Calculated properties

We ran DFT-r2SCAN on FeCoP (space group P-62m) and found that its density is 7.50 g/cm³, its energy above competing phases is 15 meV/atom, its cohesive energy is 4.68 eV/atom and its states at Fermi level is 0.46 per eV per atom.